crystal, space group, functional, remark, ΔE_f [eV per atom]
ordered In0.25Ga0.5Al0.25As, #8, DFT (r2SCAN), -, -0.47
ordered Ta0.5Nb0.5N, #187, rVV10+SOC, -, -1.18
cubic CsPbCl3, -, DFT (r2SCAN), -, -1.75
TeSe3, #229, DFT (PBEsol), -, 0.09
Ba2PtAuAs2, #187, DFT (PBE), -, -0.97
Pb3GeSi8, #8, DFT (PBE), doubtful: it includes the strain energy of another functional's geometry, 0.31
BiSbTe3, #11, PBE+D3(BJ), -, -0.17
GaAl6N7, R3m, SevenNet-0 (machine-learned potential), -, -1.31